DFT results

ωB97X-D3(BJ) predicts that gaseous SbCl2(NEtMe)⁻ (doublet, anion of: dichloro(ethylmethylamido)antimony) has a net atomic charge of antimony in the Hirshfeld scheme of 0.22 e, a q_Hirshfeld per Cl atom of -0.47 e, a net Hirshfeld charge on the ethylmethylamide ligand of -0.30 e, a net Hirshfeld spin population at the Sb site of 0.78, a Hirshfeld N_α − N_β for each Cl atom of 0.04 and an integrated Hirshfeld spin density on the ethylmethylamido ligand of 0.14.
ωB97X-D3(BJ) predicts that gaseous SbH(tBu)2⁺ (doublet, cation of: bis(tert-butyl)hydridoantimony) has a net atomic charge of antimony in the Hirshfeld scheme of 0.56 e, a Hirshfeld charge of the monatomic H ligand on the Sb center of 0.00 e, a Hirshfeld charge on each tert-butyl ligand of 0.22 e, a net Hirshfeld spin population at the Sb site of 0.70, a Hirshfeld atomic spin population of the lone hydrogen atom on the central antimony of 0.03 and a Hirshfeld spin population on each tert-butyl ligand of 0.14.